Simulation summary

| Formula | Symmetry | Theory | Remark | Result |
|---|---|---|---|---|
| Ba6Sn3AlIn2 | Cm | PET-OMat-S (machine-learned potential) | - | shear modulus (VRH average) 6.82 GPa; Hill Young's modulus E_H 17.78 GPa; Γ-point frequency of the computational cell's topmost phonon branch 236.0 cm-1; energy of mixing ΔE_mix (reference states: Ba₂SnAl and Ba₂SnIn, both in space group R3m) 1.345 meV per atom; isotropic Poisson ratio (VRH) 0.303; longitudinal sound speed in the polycrystalline material 2.359 km s⁻¹ |
| Ba4SbTe2Cl | I4/mmm | MACE-MPA-0 (machine-learned potential) | - | shear modulus (VRH average) 16.05 GPa; Hill Young's modulus E_H 39.74 GPa; elastic stiffness constant C11 65.79 GPa; elastic stiffness constant C12 7.02 GPa; elastic stiffness constant C13 6.96 GPa; elastic stiffness constant C33 54.80 GPa |
| Ni₅Cu₂Au₂ | #71 | MACE-MPA-0 (machine-learned potential) | - | shear modulus (VRH average) 58.83 GPa; Hill Young's modulus E_H 156.9 GPa; Γ-point frequency of the computational cell's topmost phonon branch 224.9 cm-1; energy of mixing ΔE_mix (reference states: Ni₅Cu₄ and Ni₅Au₄, both in space group I4/mmm) -3.318 meV per atom; isotropic Poisson ratio (VRH) 0.334; longitudinal sound speed in the polycrystalline material 4.469 km s⁻¹ |
| Y₂PbTe₄ | #12 | MACE-MPA-0 (machine-learned potential) | - | shear modulus (VRH average) 15.66 GPa; Hill Young's modulus E_H 40.29 GPa; isotropic Poisson ratio (VRH) 0.286; longitudinal sound speed in the polycrystalline material 3.024 km s⁻¹; v_t (polycrystal) 1.654 km s⁻¹; Θ_D (elastic) 164.6 K |
| CsRbNa₄AsP | #5 | SevenNet-0 (machine-learned potential) | doubtful: it relaxed to a cell whose proportions differ from the given one's by over 8% | shear modulus (VRH average) 8.29 GPa; Hill Young's modulus E_H 20.57 GPa; Γ-point frequency of the computational cell's topmost phonon branch 206.3 cm-1; energy of mixing ΔE_mix (reference states: CsRbNa₄As₂ and CsRbNa₄P₂, both in space group Pmm2) 1.082 meV per atom; isotropic Poisson ratio (VRH) 0.240; longitudinal sound speed in the polycrystalline material 3.060 km s⁻¹ |
| Y₈O₃N₃ | #21 | MACE-MPA-0 (machine-learned potential) | - | shear modulus (VRH average) 74.38 GPa; Hill Young's modulus E_H 183.2 GPa; Γ-point frequency of the computational cell's topmost phonon branch 442.5 cm-1; energy of mixing ΔE_mix (reference states: Y₄N₃ and Y₄O₃, both in space group I4/mmm) -25.26 meV per atom; isotropic Poisson ratio (VRH) 0.232; longitudinal sound speed in the polycrystalline material 6.123 km s⁻¹ |
| Ti₃Mo₂Pt | #65 | MACE-MPA-0 (machine-learned potential) | - | shear modulus (VRH average) 55.38 GPa; Hill Young's modulus E_H 149.9 GPa; isotropic Poisson ratio (VRH) 0.354; longitudinal sound speed in the polycrystalline material 5.107 km s⁻¹; v_t (polycrystal) 2.430 km s⁻¹; Θ_D (elastic) 325.3 K |
| LaPt₄Pd | #191 | PET-OMat-S (machine-learned potential) | - | shear modulus (VRH average) 71.84 GPa; Hill Young's modulus E_H 188.1 GPa; elastic stiffness constant C11 251.8 GPa; elastic stiffness constant C12 120.0 GPa; elastic stiffness constant C13 107.7 GPa; elastic stiffness constant C33 307.1 GPa |
| In₅NP₄ | #160 | PBEsol | - | shear modulus (VRH average) 30.89 GPa; Hill Young's modulus E_H 81.09 GPa; elastic stiffness constant C11 116.3 GPa; elastic stiffness constant C12 50.84 GPa; elastic stiffness constant C13 44.35 GPa; elastic stiffness constant C33 138.6 GPa |
| Zr3C2 | Immm | PET-OMat-S (machine-learned potential) | - | shear modulus (VRH average) 108.5 GPa; Hill Young's modulus E_H 263.4 GPa; isotropic Poisson ratio (VRH) 0.214; longitudinal sound speed in the polycrystalline material 6.883 km s⁻¹; v_t (polycrystal) 4.151 km s⁻¹; Θ_D (elastic) 545.6 K |
| CsLiSeO₄ | #216 | MACE-MPA-0 (machine-learned potential) | - | shear modulus (VRH average) 12.66 GPa; Hill Young's modulus E_H 32.91 GPa; elastic stiffness constant C11 35.85 GPa; elastic stiffness constant C12 23.12 GPa; elastic stiffness constant C44 20.02 GPa; isotropic Poisson ratio (VRH) 0.299 |
| Co₃Al₄ | #160 | SevenNet-l3i5 (machine-learned potential) | - | shear modulus (VRH average) 42.21 GPa; Hill Young's modulus E_H 115.4 GPa; elastic stiffness constant C11 202.4 GPa; elastic stiffness constant C12 122.2 GPa; elastic stiffness constant C13 105.3 GPa; elastic stiffness constant C33 230.6 GPa |
| Zr4Cu4SiGe3As4 | I-42m | PET-OMat-S (machine-learned potential) | - | shear modulus (VRH average) 65.84 GPa; Hill Young's modulus E_H 166.5 GPa; Γ-point frequency of the computational cell's topmost phonon branch 275.1 cm-1; energy of mixing ΔE_mix (reference states: ZrCuGeAs and ZrCuSiAs, both in space group P4/nmm) 3.120 meV per atom; isotropic Poisson ratio (VRH) 0.264; longitudinal sound speed in the polycrystalline material 5.322 km s⁻¹ |
| La4InTe3 | I4/mmm | MACE-MPA-0 (machine-learned potential) | - | shear modulus (VRH average) 22.96 GPa; Hill Young's modulus E_H 59.45 GPa; elastic stiffness constant C11 122.3 GPa; elastic stiffness constant C12 10.46 GPa; elastic stiffness constant C13 10.82 GPa; elastic stiffness constant C33 125.7 GPa |
| Cd₄SeSPo₂ | #82 | WC | - | shear modulus (VRH average) 11.73 GPa; Hill Young's modulus E_H 32.46 GPa; Γ-point frequency of the computational cell's topmost phonon branch 265.5 cm-1; isotropic Poisson ratio (VRH) 0.384; longitudinal sound speed in the polycrystalline material 3.110 km s⁻¹; v_t (polycrystal) 1.352 km s⁻¹ |
| CaPS₃ | #148 | PET-MAD-S 1.6+D3(BJ) (machine-learned potential) | - | shear modulus (VRH average) 14.35 GPa; Hill Young's modulus E_H 36.13 GPa; elastic stiffness constant C11 71.58 GPa; elastic stiffness constant C12 25.13 GPa; elastic stiffness constant C13 7.14 GPa; elastic stiffness constant C33 30.01 GPa |